Task: estimate the transition-state theory on r²SCAN+rVV10 result for bis(ethylcyclopentadienyl)ruthenium adsorbed on a full inhibitor layer of (dimethylamino)trimethylsilane (bound by SiMe3(NMe2) → SiC5H14N* + ½ H2; 2.0 per nm²), less one molecule per cell, on clean molybdenum (110) surface (in-plane cell area 1.54 nm²) (remark: not checked against measurements; with estimated vibrations).
Answer: activation energy of non-dissociative desorption at 250 °C (Arrhenius) 2.91 eV, log₁₀ of the Arrhenius prefactor for desorption of the intact molecule, in s⁻¹, at 250 °C 18.4, log10(k_des/s⁻¹) for molecular desorption at 150 °C -16.3, log10(k_des/s⁻¹) for molecular desorption at 250 °C -9.6 and log10(k_des/s⁻¹) for molecular desorption at 350 °C -5.1

Task: estimate the transition-state theory on r²SCAN+rVV10 result for MoO2Br2 adsorbed on a full inhibitor layer of acetic acid (bound by AcOH + OH* → C2H3O2* + H2O; 5.4 per nm²) on non-crystalline Al2O3 with 7.2 surface OH groups per square nanometer (in-plane cell area 1.11 nm²) (remark: not checked against measurements; one patch of a glass that a learned potential made; the reference layer relaxed to a lower form; the slab has a lower form; with estimated vibrations).
Answer: activation energy of non-dissociative desorption at 400 °C (Arrhenius) 0.95 eV, log₁₀ of the Arrhenius prefactor for desorption of the intact molecule, in s⁻¹, at 400 °C 17.6, log10(k_des/s⁻¹) for molecular desorption at 250 °C 8.5, log10(k_des/s⁻¹) for molecular desorption at 400 °C 10.5 and log10(k_des/s⁻¹) for molecular desorption at 550 °C 11.8

Q: What does transition-state theory on r²SCAN+rVV10 give for tetrakis(dimethylamido)hafnium adsorbed on a full inhibitor layer of ethanol (bound by EtOH + OH* → C2H5O* + H2O; 5.9 per nm²) on non-crystalline HfO2 with 6.7 surface OH groups per square nanometer (in-plane cell area 1.19 nm²) (remark: not checked against measurements; one patch of a glass that a learned potential made; with estimated vibrations)?
A: The activation energy of non-dissociative desorption at 250 °C (Arrhenius) is 0.73 eV, the log₁₀ of the Arrhenius prefactor for desorption of the intact molecule, in s⁻¹, at 250 °C is 19.1, the log10(k_des/s⁻¹) for molecular desorption at 150 °C is 10.4 and the log10(k_des/s⁻¹) for molecular desorption at 250 °C is 12.1.

Q: What does transition-state theory on optB88-vdW//r²SCAN+rVV10 give for tricarbonyl(cycloheptatriene)molybdenum adsorbed on a full inhibitor layer of acetylacetone (enol) (bound by Hacac + NH2* → C5H7O2* + NH3; 3.4 per nm²) on a-Si3N4 with 4.3 NH2/nm² and 4.3 NH/nm² (in-plane cell area 1.16 nm²) (remark: not checked against measurements; one patch of a glass that a learned potential made; the slab has a lower form; with estimated vibrations)?
A: The activation energy of non-dissociative desorption at 250 °C (Arrhenius) is 0.69 eV, the log10(k_des/s⁻¹) for molecular desorption at 150 °C is 9.7, the log10(k_des/s⁻¹) for molecular desorption at 250 °C is 11.3 and the log10(k_des/s⁻¹) for molecular desorption at 350 °C is 12.3.

Task: estimate the transition-state theory on r²SCAN+rVV10 result for isopropanol adsorbed on clean copper (111) surface (in-plane cell area 0.88 nm²).
Answer: activation energy of non-dissociative desorption at 250 °C (Arrhenius) 0.62 eV, log₁₀ of the Arrhenius prefactor for desorption of the intact molecule, in s⁻¹, at 250 °C 16.2, log10(k_des/s⁻¹) for molecular desorption at 150 °C 8.8, log10(k_des/s⁻¹) for molecular desorption at 250 °C 10.2, log10(k_des/s⁻¹) for molecular desorption at 350 °C 11.2 and log10(k_des/s⁻¹) for molecular desorption at 450 °C 11.8

Q: What does transition-state theory on HSE06-D3(BJ)//r²SCAN+rVV10 give for HfCl4 adsorbed on a full inhibitor layer of (3-aminopropyl)triethoxysilane (bound by APTES + H* → SiC7H18NO2* + C2H6O; 1.4 per nm²) on non-crystalline SiO2 with 4.1 surface OH groups per square nanometer (in-plane cell area 1.45 nm²) (remark: not checked against measurements; one patch of a glass that a learned potential made; the slab has a lower form; with estimated vibrations)?
A: The activation energy of non-dissociative desorption at 250 °C (Arrhenius) is 0.88 eV, the log10(k_des/s⁻¹) for molecular desorption at 150 °C is 7.5, the log10(k_des/s⁻¹) for molecular desorption at 250 °C is 9.5 and the log10(k_des/s⁻¹) for molecular desorption at 350 °C is 10.8.

Q: What does transition-state theory on optB88-vdW//r²SCAN+rVV10 give for HfCl4 adsorbed on clean ruthenium (10-10) surface (in-plane cell area 0.92 nm²) (remark: not checked against measurements; its electronic state is in doubt; r2SCAN+rVV10's magnetism here may be an artefact)?
A: The activation energy of non-dissociative desorption at 250 °C (Arrhenius) is 3.75 eV, the log10(k_des/s⁻¹) for molecular desorption at 150 °C is -27.2, the log10(k_des/s⁻¹) for molecular desorption at 250 °C is -18.6, the log10(k_des/s⁻¹) for molecular desorption at 350 °C is -12.8 and the log10(k_des/s⁻¹) for molecular desorption at 450 °C is -8.6.

Q: What does transition-state theory on r²SCAN+rVV10 give for HfCl4 adsorbed on hydroxylated monoclinic ZrO2(-111) facet bearing 4.5 bridging OH groups per square nanometer (in-plane cell area 1.33 nm²) (remark: not checked against measurements; includes a rearrangement of the surface)?
A: The activation energy of non-dissociative desorption at 250 °C (Arrhenius) is 3.37 eV, the log₁₀ of the Arrhenius prefactor for desorption of the intact molecule, in s⁻¹, at 250 °C is 17.4, the log10(k_des/s⁻¹) for molecular desorption at 150 °C is -22.8, the log10(k_des/s⁻¹) for molecular desorption at 250 °C is -15.1, the log10(k_des/s⁻¹) for molecular desorption at 350 °C is -9.9 and the log10(k_des/s⁻¹) for molecular desorption at 450 °C is -6.2.

Q: What does transition-state theory on optB88-vdW//r²SCAN+rVV10 give for tetrakis(dimethylamido)hafnium adsorbed on a full inhibitor layer of trimethylamine (bound by NMe3 → C3H8N* + ½ H2; 3.4 per nm²), less one molecule per cell, on clean tungsten (110) surface (in-plane cell area 1.48 nm²) (remark: not checked against measurements; with estimated vibrations)?
A: The activation energy of non-dissociative desorption at 250 °C (Arrhenius) is 0.89 eV, the log10(k_des/s⁻¹) for molecular desorption at 150 °C is 8.4, the log10(k_des/s⁻¹) for molecular desorption at 250 °C is 10.5 and the log10(k_des/s⁻¹) for molecular desorption at 350 °C is 11.9.

Q: What does transition-state theory on optB88-vdW//r²SCAN+rVV10 give for MoCl5 adsorbed on a full inhibitor layer of butylphosphonic acid (bound by BuPO3H2 + OH* → PC4H10O3* + H2O; 1.4 per nm²) on W native oxide, modeled as a-WO3 with 4.1 OH/nm² (in-plane cell area 1.46 nm²) (remark: not checked against measurements; one patch of a glass that a learned potential made; with estimated vibrations)?
A: The activation energy of non-dissociative desorption at 400 °C (Arrhenius) is 0.88 eV, the log10(k_des/s⁻¹) for molecular desorption at 250 °C is 8.8, the log10(k_des/s⁻¹) for molecular desorption at 400 °C is 10.7 and the log10(k_des/s⁻¹) for molecular desorption at 550 °C is 11.9.

Task: estimate the transition-state theory on optB88-vdW//r²SCAN+rVV10 result for tricarbonyl(trimethylenemethane)ruthenium adsorbed on a full inhibitor layer of thiophene (bound by thiophene → C4H3S* + ½ H2; 3.9 per nm²) on pristine (100) surface of TiN (in-plane cell area 1.78 nm²) (remark: not checked against measurements; with estimated vibrations).
Answer: activation energy of non-dissociative desorption at 250 °C (Arrhenius) 0.87 eV, log10(k_des/s⁻¹) for molecular desorption at 150 °C 8.9, log10(k_des/s⁻¹) for molecular desorption at 250 °C 10.9 and log10(k_des/s⁻¹) for molecular desorption at 350 °C 12.3

Task: estimate the transition-state theory on optB88-vdW//r²SCAN+rVV10 result for MoCl5 adsorbed on a full inhibitor layer of aniline (bound by aniline → C6H6N* + ½ H2; 3.4 per nm²), less one molecule per cell, on bare WC(0001), ending in W (in-plane cell area 0.88 nm²) (remark: not checked against measurements; with estimated vibrations).
Answer: activation energy of non-dissociative desorption at 400 °C (Arrhenius) 3.45 eV, log10(k_des/s⁻¹) for molecular desorption at 250 °C -14.3, log10(k_des/s⁻¹) for molecular desorption at 400 °C -6.8 and log10(k_des/s⁻¹) for molecular desorption at 550 °C -2.1